{"formula": "ScGa2AlO6", "sg": "C2/m, no. 12", "xc": "HSE06", "volume per atom [Å^3/atom]": 10}
{"formula": "BeAg2Br4", "sg": "I-42m, no. 121", "xc": "GFN1-xTB (tight binding)", "Debye temperature from elastic constants [K]": 107.1}
{"formula": "Cd2YSi2", "sg": "I4/mmm", "xc": "HSE06", "remark": "doubtful: it includes the strain energy of another functional's geometry", "enthalpy of formation [eV/atom]": -0.2}
{"formula": "Na3InCl6", "sg": "R-3", "xc": "r2SCAN", "enthalpy of formation [eV/atom]": -1.8}
{"formula": "CdCoSnSe4", "sg": "I-4, no. 82", "xc": "r2SCAN0", "remark": "not the ground state", "calculated band-gap energy [eV]": 2.7}
{"formula": "Ag3Al5", "sg": "Fmm2, no. 42", "xc": "EAM (force field)", "remark": "without LO-TO splitting", "highest phonon wavenumber at q = 0 (without LO–TO splitting) [cm-1]": 277}
{"formula": "AgCuGa2Se4", "sg": "I-42m, no. 121", "case": "on the lattice of AgCuAl2Se4", "xc": "AM05+U", "calculated band-gap energy [eV]": 0.0}
{"formula": "FrAgCu2TeSe", "sg": "Cm, no. 8", "case": "1 + 1 superlattice", "xc": "PBEsol", "polycrystalline transverse sound velocity [km s⁻¹]": 1.185, "Debye temperature from elastic constants [K]": 122.8}
{"formula": "ZnSnBi2", "sg": "I-42d, no. 122", "case": "+0.75% uniaxial strain along [001]", "xc": "PET-OMat-S (machine-learned potential)", "strain energy E_s [meV atom⁻¹]": 0.182, "uniaxial stress σ (positive in tension) [GPa]": 0.222}
{"formula": "Ti2HgCl4", "sg": "C2/m, no. 12", "case": "at 2 GPa", "xc": "r2SCAN+D3(BJ)", "volume per atom [Å^3/atom]": 22}
{"formula": "Mg5S4Se", "sg": "R3m, no. 160", "xc": "HSE06", "enthalpy of formation [eV/atom]": -1.5}
{"formula": "CdZnIn4O8", "sg": "R3m, no. 160", "xc": "AM05", "m_e* [m_e]": 0.16}